Simulation summary

Task: estimate the WC result for a neutral Cs-site vacancy (V_Cs) (site 2 of 2) in CuAuCs6O2 (P-6m2) (30-atom cell, from the pure elements) (remark: doubtful: it includes the strain energy of another functional's geometry).
Answer: ΔEf 2.71 eV

Task: estimate the DFT (PBEsol) result for a neutral N-site vacancy (V_N) (next to 2 Al and 2 Ga) in ordered Ga0.25Al0.75N (C222) (under -2.4% of biaxial strain in the (110) plane ({100} on the underlying cubic axes), 32-atom cell, from the pure elements).
Answer: ΔEf 4.39 eV